Simulation summary

Formula	Case	Method	Remark	Energy barrier measured from the adsorbed state [eV]	Transition-state energy relative to the separated reactants [eV]	Ea,rev [eV]
clean Si(001)-(2×1) capped with a single atomic layer of Ge	reaction PH3(g) → PH2* + H* (dissociative adsorption) at the two atoms of one dimer (bare Ge and bare Ge), surface supercell of 2.36 nm²	HSE06-D3(BJ)//r2SCAN+rVV10	r2SCAN+rVV10 missed its lab check on barriers	1.02	-0.17	1.50